Computed values

Ag₂CdSiSe₄ (C2, No. 5) was studied in MACE-MPA-0 (machine-learned potential), where its average volume per atom equals 26.6 A^3/atom.